DFT results

[PET-OMat-S (machine-learned potential)] Sn2CO6 [C222, orthorhombic], 12 GPa: atomic volume = 13.3 Å^3/atom
[MACE-MPA-0 (machine-learned potential)] VNbC2 [P-6m2, hexagonal] (remark: without LO-TO splitting): maximum zone-center phonon frequency (no LO-TO splitting) = 574 1/cm
[PBE+U] Y3Cr5GeO14 [P3]: a = 7.905 Å, c-axis length = 5.293 Å
[LAK] MnFeAs [P4/nmm, tetragonal], under uniaxial strain of -1.5% in the [110] direction: density of states within about 0.4 eV of the Fermi energy = 0.638 states/eV per atom, max. atomic spin moment ms = 3.741 Bohr magnetons [experiment: unstrained MnFeAs (tetragonal, P4/nmm): ordered moment = 3.6 μB (for Mn, 290 K)]
[EAM (force field)] hcp Ru [P63/mmc, hexagonal], (10-10) plane strained biaxially by +1.5%, remaining dimensions unchanged: ΔE vs. the undeformed cell = 5.980 meV per atom, mean in-plane stress σ∥ (positive = tensile) = 3.869 GPa
[PET-OMat-S (machine-learned potential)] YSc2In3N6 [C2, monoclinic]: atomic volume = 12.8 Å^3/atom
[rev-vdW-DF2] B3Sb2As [Imm2]: heat of formation = 0.32 eV/atom
[SevenNet-l3i5 (machine-learned potential)] Ca3Zr2O7 [I4/mmm, tetragonal]: lowest zone-center optical phonon frequency (negative if imaginary) = -158.5 1/cm
[revPBE] Ni3AuCu2Sn2 [Pm], +2.4% biaxial strain in the (001) plane, other dimensions held: density of states within about 0.2 eV of the Fermi energy = 0.612 states/eV per atom, ΔE vs. the undeformed cell = 14.68 meV per atom, mean in-plane stress σ∥ (positive = tensile) = 5.938 GPa
[DFT-PBE] SnCoO2 [Pmmm] (remark: doubtful): heat of formation = -0.58 eV/atom
[DFT (LDA)] ordered Sn0.5Ge0.5S0.5Se0.5, 2D form: computed lowest direct band-gap energy E_dir = 1.213 eV
[DFT-PBE] YLuO3 [P3m1, trigonal]: direction-averaged hole mass mh (harmonic mean) = 0.899 mₑ